Calculated properties

According to RPBE//rev-vdW-DF2, Cp adsorbed on Ru(10-11) (remark: the same calculation in rev-vdW-DF2 missed its lab check) has a formation energy referenced to gas-phase CH4 and H2 of 5.35 eV.
According to RPBE//rev-vdW-DF2, cyclo[CH(O)CHCHCHCH] adsorbed on Rh(111) precovered with 9.9 O per nm² (1.01 nm² cell) (remark: the same calculation in rev-vdW-DF2 missed its lab check on clean surfaces; the layer rearranges into a higher form than its reference, and a lower one may exist; the search may have missed a lower arrangement of the layer) has a formation energy taking H2O(g), CH4(g) and H2(g) as reference states of 9.48 eV and an adsorption energy penalty vs. the clean surface (positive = weaker binding) of 2.37 eV.
At the hybrid DFT (HSE06) level, molecular O2 at an interstitial site in a-InGaZnO4 with a reduced density of 5.24 g/cm³ (at a site beside a void where it rests at charge 0 as a triplet O2 molecule, with O bonded to no metal, and O bonded to no metal, Fermi level at the conduction band minimum, against O2 gas) (remark: a learned potential made the glass; not checked against measurements, and a related check on crystals missed; without dispersion; one site in one model) shows an energy of formation for charge state 0 of 0.03 eV, an energy of formation for charge state -1 of -0.22 eV and an energy of formation for charge state -2 of -0.57 eV.
At the optB88-vdW//rev-vdW-DF2 level, Mo(111) with adsorbed AlO (remark: the same calculation in rev-vdW-DF2 missed its lab check) shows a formation energy with Al(s), H2O(g) and H2(g) as reference states of -2.85 eV.